DFT results

Formula & Case & Theory & Highest occupied level of the slab (after the step, with any gaseous product gone, relative to vacuum) [eV] & Lowest unoccupied level of the slab (after the step, with any gaseous product gone, relative to vacuum) [eV] & Change in the cell's outward dipole (after the step, with any gaseous product gone, from the surface before the step) [e Å] \\
\hline
α-cristobalite SiO2(101) slab terminated by 4.9 single Si–OH groups per nm² of surface & etch step (*O)2(*S)SiF + HF(g) + HF(g) → (*O)2SiF2 + *SH + HF(g) (HF breaking the Si-S back bond, with a second HF as the proton's relay; S in place of one of the site's O neighbours), 1.63 nm² cell & r2SCAN+rVV10 & -6.81 & -1.51 & 0.10 \\